Simulation summary

r2SCAN+rVV10 gives InGa3P3As (space group P3m1) a calculated min. direct gap of 1.037 eV.
DFT-PBEsol gives tetragonal SrTaNO2 (space group No. 108) a heat of formation of -2.5 eV/atom.
DFT-PBEsol gives tetragonal GaWO4F (space group No. 129) a hole eff. mass (directional harmonic avg.) of 2.224 m_e, a Voigt–Reuss–Hill shear modulus of 46.74 GPa, a VRH-averaged elastic modulus E of 121.5 GPa, an elastic tensor component C11 of 223.0 GPa, an elastic tensor component C12 of 82.06 GPa and an elastic tensor component C13 of 60.25 GPa.
hybrid DFT (HSE06) predicts that 3R-AgAlO2 (at a pressure of 6 GPa) has a calculated min. direct gap of 4.153 eV.
PBEsol+D3 predicts that trigonal Mg2Al2S3Te2 (space group No. 164) has a calculated band-gap energy of 2.3 eV.
HISS gives tetragonal Ti3Zn2Ga (space group No. 123) (-0.75% (001) biaxial strain) (remark: without LO-TO splitting) a top zone-centre optical mode of 260 cm^-1.
DFT-PBEsol gives cubic Mo3As (space group No. 223) a ρ(300 K) of 23 μΩ cm.
MACE-MPA-0 (machine-learned potential) predicts that Na2In3Br5 (space group C2/m) has a heat of formation of -1.1 eV/atom.
DFT (r2SCAN) predicts that tetragonal Cs2WOCl5 (space group No. 107) has a heat of formation of -1.9 eV/atom.
LAK predicts that Hf3ZrH8 (space group I4/mmm) (remark: doubtful: it includes the strain energy of another functional's geometry) has a heat of formation of -0.5 eV/atom.
DFT-PBEsol predicts that rhombohedral LaGaF6 (space group No. 148) has an elastic tensor component C33 of 35.27 GPa, an elastic tensor component C44 of 16.74 GPa, a Poisson's ratio (Voigt–Reuss–Hill average) of -0.201, a longitudinal sound speed in the polycrystalline material of 2.490 km s⁻¹, an isotropic aggregate VS of 1.902 km s⁻¹ and a θD from elastic constants of 231.4 K.
DFT-PBEsol predicts that trigonal W3VC2Si2 (space group No. 156) has an elastic tensor component C33 of 355.3 GPa, an elastic tensor component C44 of 174.3 GPa, a Poisson's ratio (Voigt–Reuss–Hill average) of 0.316, a longitudinal sound speed in the polycrystalline material of 5.806 km s⁻¹, an isotropic aggregate VS of 3.014 km s⁻¹ and a θD from elastic constants of 435.2 K.